With HSE06 at r2SCAN's lattice, we obtain for a B_Mg-Ti_Mg pair in magnesium oxide [Fm-3m] (C1 geometry, q = +1) an interatomic distance d_B–O from the defect B, averaged over 3 adjacent O atoms of 1.398 Å.